Computed values

We ran transition-state theory on optB88-vdW//r2SCAN+rVV10 on the reaction O-H* + CoCp(CO)2 → O-Co(CO)2* + CpH (CoCp(CO)2 = dicarbonyl(cyclopentadienyl)cobalt) on amorphous HfO2 with 6.7×10¹⁴ OH/cm² (1.19 nm² surface unit cell, gas-phase pressure of 10 Pa) (remark: r2SCAN+rVV10 missed its lab check on sticking probabilities; one patch of a glass that a learned potential made; other bonds change too; the saddle may be that of another motion; with estimated vibrations) and found that its log10 of the rate constant from the adsorbed state in s⁻¹ at 250 °C is -3.8.